Simulation summary

SCAN run on BeSe (P42/mnm), under uniaxial strain of -1% in the [001] direction finished: calculated bandgap = 3.3 eV; vs expt.: unstrained BeSe (adamantine, F-43m): band gap 4.3 eV (300 K)
r²SCAN run on Lu6CoO12 (R-3) finished: calculated bandgap = 0.0 eV
PBEsol run on Cu2IrTi (P4/mmm) finished: bulk modulus K = 209 GPa
r²SCAN run on η-Ti3N2 (R-3m), at 5 GPa (remark: without LO-TO splitting) finished: highest-frequency Γ mode without LO–TO splitting = 563 cm⁻¹
DD-RSH-CAM+SOC run on InTl3K2Cl6 (C2) finished: calculated bandgap = 4.3 eV
PBEsol run on Ba3Fe2PbO9 (P-3m1) (remark: not the ground state) finished: DOS within ~0.4 eV of EF = 0.285 states/eV per atom, electron spin polarization in an energy window around EF = -25.92 %, highest spin magnetic moment among all atomic sites = 2.825 μB
MACE-MPA-0 (machine-learned potential) run on InNiRh2B (P4/mmm) finished: G_Hill = 69.13 GPa, polycrystalline Young's modulus (Hill) = 183.1 GPa, C11 = 321.3 GPa, C12 = 112.3 GPa, C13 = 105.6 GPa, C33 = 278.2 GPa
PET-OMAD-S (machine-learned potential) run on HfRu2Si (P4/mmm) finished: bulk modulus K = 235 GPa
HSE06+D3(BJ) run on GaInS2Se (Cmc21), under uniaxial strain of -0.75% in the [010] direction finished: calculated bandgap = 2.4 eV
r²SCAN run on AlInSe2 (Cm) finished: highest Gamma-point phonon wavenumber of the calculated cell = 344.6 cm⁻¹
HSE06 run on SnCoCl5F (P1), under 2 GPa finished: a = 5.910 Å, unit-cell parameter b = 5.936 Å, lattice parameter c = 6.326 Å, density = 3.730 g/cm3, avg. NN distance rNN = 2.286 Å, shortest Co nearest-neighbour distance = 2.089 Å
PBEsol run on RuTiSi (Pnma) finished: Debye characteristic temperature from elastic data = 465.4 K